Calculated properties

Q: What does DFT-r2SCAN give for rhombohedral Y4As3 [R-3m]?
A: The current spin polarisation (positive for majority spin) is 0.00 %, the smallest principal value of the plasma frequency tensor is 1.06 eV, the maximum plasma frequency over all directions is 2.61 eV, the ρ × λ is 39.4 10⁻¹⁶ Ω m², the best-axis resistivity scaling figure of merit ρ0 × λ is 28.7 10⁻¹⁶ Ω m² and the product of bulk resistivity and mean free path along the least favourable axis is 154.5 10⁻¹⁶ Ω m².

Q: What does DFT-r2SCAN give for spinel CuRh2S4?
A: The current spin polarisation (positive for majority spin) is 0.00 %, the smallest principal value of the plasma frequency tensor is 1.88 eV, the maximum plasma frequency over all directions is 1.88 eV, the ρ × λ is 26.0 10⁻¹⁶ Ω m², the best-axis resistivity scaling figure of merit ρ0 × λ is 26.0 10⁻¹⁶ Ω m² and the product of bulk resistivity and mean free path along the least favourable axis is 26.0 10⁻¹⁶ Ω m².